Simulation summary

[ωB97M-V//ωB97X-D3(BJ)] PdF2 + F⁺ + 2e⁻ channel in the electron ionization of gas-phase PdF3 (remark: not checked against measurements; a ground state's spin is unsure): thermochemical threshold energy at 0 K = 19.19 eV